## rhombohedral Mo2NiBaO8 (space group #148), at 300 K
r2SCAN+U results
frequency below which heat is carried (50%): 47 cm-1
frequency below which heat is carried (90%): 253 cm-1

## monoclinic PtP2O7 (space group #14), at 600 K
r2SCAN results
frequency below which heat is carried (50%): 51 cm-1
frequency below which heat is carried (90%): 136 cm-1